Calculated properties

- supported 3-atom Ta cluster on hydroxylated m-HfO2(-111) bearing 2.3 terminal and 2.3 bridging OH groups per square nanometre, lowest form found, including any reaction with the surface: GGA-PBEsol (remark: the same calculation in r2SCAN+rVV10 missed its lab check; may include a change of the surface itself; it reacts with the surface, and a lower structure may well be missing) −E_form per atom of the adsorbed cluster, relative to isolated adatoms (positive = stable) 1.87 eV